hybrid DFT (HSE06) predicts that monoclinic Ba<sub>8</sub>V<sub>15</sub>TcO<sub>64</sub>Se<sub>8</sub> (Pm) has a calculated electronic band gap E<sub>g</sub> with SOC included of 1.71 eV.

r²SCANh predicts that triclinic In<sub>7</sub>AgY<sub>8</sub>O<sub>24</sub> (P-1) has a calculated electronic band gap E<sub>g</sub> with SOC included of 1.57 eV, a volumetric mass density of 6.44 g/cc and an energy relative to competing phases of 88 meV per atom.

hybrid DFT (HSE06) predicts that rhombohedral Bi<sub>3</sub>K<sub>4</sub>SbO<sub>12</sub> (R-3) has a calculated electronic band gap E<sub>g</sub> with SOC included of 2.84 eV.

HSEsol gives monoclinic SnMg<sub>31</sub>Te<sub>24</sub>S<sub>8</sub> (Cm) a calculated electronic band gap E<sub>g</sub> with SOC included of 2.23 eV, a volumetric mass density of 3.58 g/cc and an energy relative to competing phases of 69 meV per atom.

hybrid DFT (HSE06) gives monoclinic In<sub>6</sub>AgTl<sub>3</sub>Li<sub>2</sub>Se<sub>12</sub> (C2/m) a calculated electronic band gap E<sub>g</sub> with SOC included of 0.72 eV.

hybrid DFT (HSE06) gives tetragonal ordered HfGe<sub>0.4</sub>Si<sub>0.6</sub>O<sub>4</sub> (I-4) a calculated electronic band gap E<sub>g</sub> with SOC included of 7.00 eV.

HSE06 (with r²SCAN's spin-orbit coupling added) predicts that monoclinic ordered Ac<sub>2</sub>Te<sub>0.5</sub>Se<sub>0.5</sub>S<sub>2</sub> (P2/m) (gap: HSE06, wavelength: 589, thickness: 500) has a calculated electronic band gap E<sub>g</sub> with SOC included of 3.05 eV and a calculated lowest direct gap minus fundamental gap (SOC included) of 0.00 eV.

hybrid DFT (HSE06) gives monoclinic W<sub>16</sub>NbTa<sub>15</sub>O<sub>87</sub>Te (Cm) a calculated electronic band gap E<sub>g</sub> with SOC included of 2.04 eV.

hybrid DFT (HSE06) gives orthorhombic Sc<sub>4</sub>ZnCuSr<sub>4</sub>Ba<sub>2</sub>LiO<sub>10</sub>Te<sub>4</sub> (C222) a calculated electronic band gap E<sub>g</sub> with SOC included of 2.68 eV.

r²SCANh gives triclinic Ga<sub>2</sub>Be<sub>6</sub>Cd<sub>27</sub>S<sub>35</sub> (P1) a calculated electronic band gap E<sub>g</sub> with SOC included of 0.95 eV, a volumetric mass density of 4.52 g/cc and an energy relative to competing phases of 52 meV per atom.

HSEsol gives monoclinic Ti<sub>12</sub>Zr<sub>3</sub>PdPb<sub>16</sub>O<sub>48</sub> (Pm) a calculated electronic band gap E<sub>g</sub> with SOC included of 2.86 eV, a volumetric mass density of 8.05 g/cc and an energy relative to competing phases of 40 meV per atom.

hybrid DFT (HSE06) predicts that rhombohedral Zn<sub>20</sub>Mg<sub>3</sub>PbO<sub>24</sub> (R3) has a calculated electronic band gap E<sub>g</sub> with SOC included of 2.07 eV, a volumetric mass density of 5.58 g/cc and an energy relative to competing phases of 39 meV per atom.

hybrid DFT (HSE06) gives triclinic Al<sub>4</sub>In<sub>5</sub>CuF<sub>30</sub> (P-1) a calculated electronic band gap E<sub>g</sub> with SOC included of 4.16 eV.

r²SCANh predicts that triclinic GaBe<sub>8</sub>Zn<sub>3</sub>Te<sub>12</sub> (P1) has a calculated electronic band gap E<sub>g</sub> with SOC included of 1.47 eV, a volumetric mass density of 5.24 g/cc and an energy relative to competing phases of 59 meV per atom.

hybrid DFT (HSE06) gives monoclinic InZn<sub>8</sub>K<sub>11</sub>F<sub>28</sub> (C2/m) a calculated electronic band gap E<sub>g</sub> with SOC included of 4.94 eV.

r²SCANh predicts that triclinic W<sub>6</sub>NbMnSr<sub>24</sub>N<sub>32</sub> (P1) has a calculated electronic band gap E<sub>g</sub> with SOC included of 1.64 eV, a volumetric mass density of 5.32 g/cc and an energy relative to competing phases of 55 meV per atom.

r²SCANh gives cubic Zn<sub>12</sub>Mg<sub>3</sub>GeSe<sub>16</sub> (I-43m) a calculated electronic band gap E<sub>g</sub> with SOC included of 1.55 eV, a volumetric mass density of 4.76 g/cc and an energy relative to competing phases of 53 meV per atom.

r²SCANh gives PdPtTi4Sn14O40 (#2) a calculated electronic band gap E<sub>g</sub> with SOC included of 2.04 eV, a volumetric mass density of 6.73 g/cc and an energy relative to competing phases of 25 meV per atom.

hybrid DFT (HSE06) gives tetragonal Sn<sub>7</sub>Ti<sub>8</sub>CuF<sub>48</sub> (P4/mmm) a calculated electronic band gap E<sub>g</sub> with SOC included of 1.79 eV.

hybrid DFT (HSE06) predicts that triclinic Sn<sub>11</sub>Ba<sub>9</sub>O<sub>30</sub> (P1) has a calculated electronic band gap E<sub>g</sub> with SOC included of 1.95 eV.

r²SCANh gives tetragonal ZrGa<sub>6</sub>CdCu<sub>16</sub>B<sub>8</sub>S<sub>32</sub> (I-4) a calculated electronic band gap E<sub>g</sub> with SOC included of 1.60 eV, a volumetric mass density of 4.31 g/cc and an energy relative to competing phases of 31 meV per atom.

hybrid DFT (HSE06) gives triclinic W<sub>22</sub>V<sub>3</sub>Al<sub>15</sub>O<sub>96</sub> (P1) a calculated electronic band gap E<sub>g</sub> with SOC included of 1.21 eV.

hybrid DFT (HSE06) predicts that monoclinic ThGd<sub>2</sub>SrRb<sub>4</sub>O<sub>8</sub> (C2/m) has a calculated electronic band gap E<sub>g</sub> with SOC included of 4.73 eV.

hybrid DFT (HSE06) predicts that tetragonal ordered Ba<sub>2</sub>Zr<sub>0.8</sub>Ti<sub>0.2</sub>S<sub>4</sub> (I4/m) has a calculated electronic band gap E<sub>g</sub> with SOC included of 1.19 eV.